DFT results

## layered hexagonal AlN co-doped with 4.17 cat% Li and 8.33 cat% Hf, held flat, stress-free, one quasi-random Al42Hf4Li2N48 cell
r2SCAN+rVV10 results
remark: not checked against measurements
lattice parameter a: 3.338 Å
c lattice parameter: 4.188 Å

## Ga+Lu co-substituted AlN in the zinc blende structure (cation site fractions: Ga 8.33%, Lu 8.33%), stress-free, one quasi-random Al40Ga4Lu4N48 cell
r2SCAN results
remark: not checked against measurements
lattice parameter a: 4.442 Å

## polar orthorhombic HfO2 (Pca2₁) with N on 3.12% of anion sites, charge-compensated by vacancies on 1.56% of O sites, (001) film at -2% biaxial strain, Hf32O61N2 cell
LDA results
remark: not checked against measurements
lattice parameter a: 5.075 Å
lattice constant b: 4.880 Å
c lattice parameter: 5.088 Å

## layered hexagonal phase of ZnO with a manganese cation fraction of 16.7%, constrained to stay flat, stress-free, one quasi-random Zn40Mn8O48 cell
r2SCAN+rVV10 results
remark: not checked against measurements
lattice parameter a: 3.443 Å
c lattice parameter: 4.446 Å

## SrTiO3-based perovskite alloy with 4 Ca on the Sr sublattice and 4 Zr on the Ti sublattice per 8 formula units, one quasi-random cell, stress-free, space group P1, pseudocubic axes a ≤ b ≤ c
r2SCAN+rVV10 results
remark: not checked against measurements
lattice parameter a: 3.947 Å
lattice parameter b: 3.964 Å
unit cell parameter c: 3.971 Å
volume per formula unit: 62.14 Å^3

## SrZrO3-based perovskite alloy with 1 Ga on the Zr sublattice and 1 F on the O sublattice per 8 formula units, lowest arrangement found, stress-free, space group P1, pseudocubic axes a ≤ b ≤ c
r2SCAN+rVV10 results
remark: not checked against measurements
lattice parameter a: 4.070 Å
lattice parameter b: 4.072 Å
unit cell parameter c: 4.096 Å
volume per formula unit: 67.88 Å^3
average cation–anion–cation bond angle between linked octahedra: 156.8 °
largest deviation of α, β or γ from 90°: 0.2 °

## layered hexagonal AlN co-doped with 12.5 cat% Be and 12.5 cat% Sn, held flat, stress-free, one quasi-random Al36Be6Sn6N48 cell
LDA results
remark: not checked against measurements
lattice parameter a: 3.270 Å
c lattice parameter: 4.302 Å

## polar Pca2₁ phase of Hf0.5Zr0.5O2 with 9.38 cat.% Y and 9.38 cat.% V, stress-free, one quasi-random Hf13Zr13Y3V3O64 cell
LDA results
remark: not checked against measurements; the polar phase is strongly distorted
lattice parameter a: 5.233 Å
lattice constant b: 4.990 Å
c lattice parameter: 5.037 Å